formula; system; method; remark; energy relative to the wurtzite phase [meV per formula unit]
zincblende AlN with 4.17% Y cation substitution; 0 GPa, Al46Y2N48 quasirandom supercell, single configuration; HSE06 on r2SCAN+rVV10 geometries; not checked against measurements; 60.3
rock salt Zn0.67Mg0.33O with Y on 4.17% of the cation sites and compensating vacancies on 2.08% of the cation sites; stress-free, one quasi-random Zn29Mg16Y2O48 cell; HSE06 on r2SCAN+rVV10 geometries; the same calculation in r2SCAN+rVV10 missed its lab check; 83.6
layered hexagonal GaN alloyed with In (41.7% of the cation sublattice), flat layers imposed; 0 GPa, Ga28In20N48 quasirandom supercell, single configuration; r2SCAN+rVV10; not checked against measurements; 397.8
layered hexagonal AlN alloyed with In (25% of the cation sublattice), flat layers imposed; 0 GPa, Al36In12N48 quasirandom supercell, single configuration; r²SCAN; not checked against measurements; 340.6
layered hexagonal Ga0.75Sc0.25N alloyed with In (12.5% of the cation sublattice), flat layers imposed; 0 GPa, Ga30Sc12In6N48 quasirandom supercell, single configuration; LDA; not checked against measurements; 234.8
layered hexagonal (held flat) GaN with Ge on 6.25% of the cation sites and compensating vacancies on 2.08% of the cation sites; stress-free, one quasi-random Ga44Ge3N48 cell; LDA; not checked against measurements; 446.0
zinc blende Zn0.67Mg0.33O with Y on 8.33% of the cation sites and compensating vacancies on 4.17% of the cation sites; stress-free, one quasi-random Zn26Mg16Y4O48 cell; PBEsol; not checked against measurements; 24.9
halite-type Al0.75Sc0.25N with gallium replacing 50% of the host cations; 0 GPa, Ga24Sc12Al12N48 quasirandom supercell, single configuration; r²SCAN; the same calculation in r2SCAN+rVV10 missed its lab check; 435.5
zinc blende GaN with Nd on 33.3% of the cation sites; stress-free, one quasi-random Ga32Nd16N48 cell; LDA; "not checked against measurements; sensitive to the k-mesh or electronic state"; 50.6
layered hexagonal Al0.67Sc0.33N alloyed with Lu (8.33% of the cation sublattice), flat layers imposed; 0 GPa, Al28Sc16Lu4N48 quasirandom supercell, single configuration; HSE06 on r2SCAN+rVV10 geometries; not checked against measurements; 73.7
AlN in the flat-layer P6_3/mmc-type hexagonal structure (planarity imposed), with Mg on 16.7% and Hf on 16.7% of cation sites; 0 GPa, Al32Mg8Hf8N48 quasirandom supercell, single configuration; LDA; not checked against measurements; 55.6
layered hexagonal (held flat) AlN with Mg on 8.33% of the cation sites and Si on 8.33% of the cation sites; stress-free, one quasi-random Al40Mg4Si4N48 cell; HSE06 on r2SCAN+rVV10 geometries; not checked against measurements; 209.7
halite-type GaN with scandium replacing 41.7% of the host cations; 0 GPa, Ga28Sc20N48 quasirandom supercell, single configuration; r²SCAN; the same calculation in r2SCAN+rVV10 missed its lab check; 292.0
AlN in the flat-layer P6_3/mmc-type hexagonal structure (planarity imposed), with Zn on 16.7% and V on 8.33% of cation sites; 0 GPa, Al36Zn8V4N48 quasirandom supercell, single configuration; LDA; "not checked against measurements; a structure has almost no gap, so the k-mesh may be too coarse"; 185.0
layered hexagonal (held flat) GaN with B on 4.17% of the cation sites; stress-free, one quasi-random Ga46B2N48 cell; r²SCAN; not checked against measurements; 472.0
zincblende GaN with 41.7% Sc cation substitution; 0 GPa, Ga28Sc20N48 quasirandom supercell, single configuration; HSE06 on r2SCAN+rVV10 geometries; not checked against measurements; 99.1
zinc blende AlN with Zn on 12.5% of the cation sites and Si on 12.5% of the cation sites; stress-free, one quasi-random Al36Zn6Si6N48 cell; r²SCAN; not checked against measurements; -12.1
zincblende GaN with 8.33% Lu cation substitution; 0 GPa, Ga44Lu4N48 quasirandom supercell, single configuration; r²SCAN; not checked against measurements; 23.7
rock salt AlN with Mg on 4.17% of the cation sites and Sn on 4.17% of the cation sites; stress-free, one quasi-random Al44Mg2Sn2N48 cell; PBEsol; the same calculation in r2SCAN+rVV10 missed its lab check; 231.7
rock salt ZnO with uncompensated vacancies on 6.25% of the O sites; variable-cell relaxation to zero stress, Zn48O45 supercell; HSE06 on r2SCAN+rVV10 geometries; "the same calculation in r2SCAN+rVV10 missed its lab check; an electronic state is unsure"; 280.5
zincblende AlN with 41.7% Sc cation substitution; 0 GPa, Al28Sc20N48 quasirandom supercell, single configuration; HSE06 on r2SCAN+rVV10 geometries; not checked against measurements; 46.5
zincblende AlN with 27.1% Sc cation substitution; 0 GPa, Al35Sc13N48 quasirandom supercell, single configuration; r2SCAN+rVV10; not checked against measurements; 99.0
layered hexagonal (held flat) GaN with Zn on 4.17% of the cation sites and Ti on 4.17% of the cation sites; stress-free, one quasi-random Ga44Zn2Ti2N48 cell; PBEsol; not checked against measurements; 414.3
rock salt GaN with Mg on 16.7% of the cation sites and Hf on 16.7% of the cation sites; stress-free, one quasi-random Ga32Mg8Hf8N48 cell; r²SCAN; the same calculation in r2SCAN+rVV10 missed its lab check; 449.5